DFT results

MgIn₂Ga (space group I-4m2) by SevenNet-l3i5 (machine-learned potential) (remark: without LO-TO splitting) → top zone-centre optical mode 151 1/cm